Simulation summary

At the PBEsol level, the (11-20) ordered Hf0.5Zr0.5Se2 surface in R-3m, no. 166 (9.9-Å-thick slab) shows a density of states within about 0.2 eV of the Fermi energy of 0.167 states/eV per atom. According to PBE, a (001) slab of nickel germanide (NiGe) (thickness ≈ 12 Å) has a density of states within about 0.2 eV of the Fermi energy of 0.458 states/eV per atom. At the PBEsol level, the (010) surface plane of cobalt nickel germanide (CoNiGe2) in Pmc21, no. 26 (11.9-Å-thick slab) shows a density of states within about 0.2 eV of the Fermi energy of 0.401 states/eV per atom. At the PBEsol level, a (010) slab of Ni-Cu compound NiCu5 (t ≈ 11 Å, outermost Cu atoms replaced with Au) shows a density of states within about 0.2 eV of the Fermi energy of 0.373 states/eV per atom. According to PBEsol, the (010) surface plane of titanium hafnium niobium carbide (TiHf2NbC4) in C2/m, no. 12 (6.4-Å-thick slab) has a density of states within about 0.2 eV of the Fermi energy of 0.398 states/eV per atom. According to PBE, the (110) marcasite FeTe2 surface in Pnnm, no. 58 (11.9-Å-thick slab) (remark: doubtful) has a density of states within about 0.2 eV of the Fermi energy of 0.836 states/eV per atom. According to PBEsol, Ti2CN in R-3m, no. 166 has a density of states within about 0.2 eV of the Fermi energy of 0.338 states/eV per atom and a mean Fermi velocity ⟨vF⟩ of 5.901 10⁵ m/s. According to SCC-DFTB (tight binding), the (001) face-centered cubic Ag surface (10.4-Å-thick slab) has a density of states within about 0.2 eV of the Fermi energy of 0.317 states/eV per atom. According to PBEsol, the (11-20) hexagonal HfB2 surface (9.4-Å-thick slab) has a density of states within about 0.2 eV of the Fermi energy of 0.473 states/eV per atom. According to PBEsol, platinum gallium antimonide (Pt2GaSb) in Pmn21, no. 31 has a density of states within about 0.2 eV of the Fermi energy of 0.257 states/eV per atom. At the PBE level, the (0001) D019 Fe3Ga surface in P63/mmc, no. 194 (6.2-Å-thick slab) shows a density of states within about 0.2 eV of the Fermi energy of 0.979 states/eV per atom, an electron spin polarization in an energy window around EF of -24.97 % and a largest atomic spin magnetic moment of 2.265 μ_B. According to r²SCAN, the (10-10) surface of PtCu5 in P-3m1 (6.8 Å film) has a density of states within about 0.2 eV of the Fermi energy of 0.360 states/eV per atom.